Calculated properties

Ga3AlP4 [I-42m] | hybrid DFT (HSE06) | HSE06 BTE lattice thermal conductivity κ_L in the best-conducting direction at 300 K: 58.77 W m-1 K-1
Rh8ZnSi3 [Pm] | DFT (r2SCAN) | calculated density: 10.21 g/cm^3 | E_compound − E_competing phases: 35 meV per atom | atomisation energy per atom: 5.53 eV per atom | density of states at the Fermi energy: 0.65 per eV per atom
RhPS [R3] | HSE06, on the structure from r²SCAN+rVV10 | ε_∞ (HSE06): 13.50
LiVMo2Se6 [P63/mcm] | hybrid DFT (HSE06) | computed E_g (direct): 1.37 eV